Simulation summary

Compound, Space group, System, Theory, Result, measured
intermetallic CoFe, #141, -, DFT-LDA, calculated band gap E_g 0.00 eV, "CoFe (phase not stated): band gap 0 eV (metallic, no gap)"
platinum disulfide (PtS2), -, "freestanding sheet, on the lattice of PtSe2", AM05, ionization potential 6.12 eV, -